rVV10 gives GdRh2Si2 in I4/mmm a formation energy from the elements of -1.01 eV per atom. rVV10 gives chalcopyrite CuGaS2 a formation energy from the elements of -0.61 eV per atom. vdW-DF-cx gives orthorhombic Cs2AgF4 in #64 a formation energy from the elements of -2.18 eV per atom. As measured, ZrSi (Pnma) has a formation enthalpy of -37 kcal/mol (FeB type, 298 K). DFT-r2SCAN predicts that α-ZrSi in #62 has a formation energy from the elements of -0.98 eV per atom. As measured, ThSi2 (P6/mmm) has a formation enthalpy of -174.1 kJ/mol (hexagonal, 298 K). DFT-r2SCAN predicts that beta-ThSi2 has a formation energy from the elements of -0.62 eV per atom. r2SCAN0 gives montebrasite (LiAl(PO4)(OH)) a formation energy from the elements of -2.62 eV per atom. In experiments on Ca3Al2Si3O12 (Ia-3d), the formation enthalpy is -6642.9 kJ/mol (grossular, 298 K). DFT-PBE gives cubic Ca3Al2Si3O12 in #230 a formation energy from the elements of -3.01 eV per atom. Experiment gives CaGeO3 (triclinic, P-1) a formation enthalpy of -1285.3 kJ/mol (298 K). vdW-DF2 predicts that CaGeO3 perovskite in Pnma has a formation energy from the elements of -2.39 eV per atom. In the lab, Bi2O3 (P21/c) shows a formation enthalpy of -573.9 kJ/mol. DFT-r2SCAN predicts that bismite (Bi2O3) has a formation energy from the elements of -1.28 eV per atom. When CeIn3 (Pm-3m) is measured, the formation enthalpy is -47.88 kcal/mol (AuCu3 type, 298 K, DTA). AM05 gives cubic CeIn3 in #221 a formation energy from the elements of -0.43 eV per atom. In the lab, HgSe (F-43m) shows a formation enthalpy of -57.011 kJ/mol, or -0.29544 eV/atom (α, 298 K). HSE06, corrected for spin-orbit coupling predicts that zinc blende HgSe in #216 has a formation energy from the elements of -0.34 eV per atom. DFT-HSE06 predicts that tetragonal La3Si2 in #127 has a formation energy from the elements of -0.71 eV per atom. DFT-HSE06 gives A15 V3Ir in #223 a formation energy from the elements of -0.62 eV per atom. DFT-PBE predicts that Bi12GeO20 in I23 has a formation energy from the elements of -1.25 eV per atom. r2SCAN+D3 predicts that hexagonal In2BP3O12 in #176 has a formation energy from the elements of -2.34 eV per atom. vdW-DF-cx gives Y-CsSnI3 a formation energy from the elements of -0.97 eV per atom. vdW-DF2 predicts that Heusler Ru2HfSn in Fm-3m has a formation energy from the elements of -0.46 eV per atom. rVV10 gives red bronze KMo3O9 in #12 a formation energy from the elements of -2.18 eV per atom. HSEsol predicts that tetragonal Na3SbS4 in P-421c has a formation energy from the elements of -0.87 eV per atom. In experiments on CrN (Fm-3m), the formation enthalpy is -121 kJ/mol (298 K). r2SCAN+rVV10 predicts that rock salt CrN in #225 has a formation energy from the elements of -0.93 eV per atom. r2SCAN+D3 gives monoclinic MnB4 in #14 a formation energy from the elements of -0.26 eV per atom. In the lab, BiOCl (P4/nmm) shows a formation enthalpy of -366.9 kJ/mol (298.15 K). DFT-PBEsol gives matlockite-type BiOCl a formation energy from the elements of -1.33 eV per atom. B3LYP gives orthorhombic La2ZrS5 in #62 a formation energy from the elements of -2.26 eV per atom. DFT-PBE gives CoPdO2 delafossite a formation energy from the elements of -0.84 eV per atom.